Computed values

- Zr6N5 (R-3m, rhombohedral): r²SCAN with the coupling to phonons electronic specific heat coefficient γ calculated with r2SCAN 14.62 mJ/(mol K²)
- CsGa3F9 (P6/mmm, hexagonal): r2SCAN calculated density 4.51 g/cm3, energy relative to competing phases 108 meV atom⁻¹, cohesive energy E_c 4.09 eV per atom, DOS(E_F) 0.06 per eV per atom
- LiAlW2Si3N8 (P63/mmc, hexagonal): r2SCAN ΔH_f -1.15 eV per atom
- Cu2ZnSiSe3S (Cm, monoclinic), (111) surface plane: r2SCAN surface energy σ 0.48 J/m²
- AgPb2Zn2GaW2O12 (I41/acd): r²SCAN+U bulk modulus B_0 122 GPa
- In3AsTe3 (Cm, monoclinic): r²SCAN+rVV10 calculated band gap 0.11 eV
- Ca11Bi2O11 (I4/mmm, tetragonal): rev-vdW-DF2 calculated density 4.67 g/cm3, energy relative to competing phases 54 meV atom⁻¹, DOS(E_F) 0.07 per eV per atom
- orthorhombic LaScO3: r2SCAN shear modulus of elasticity 86 GPa, elastic modulus (E) 221 GPa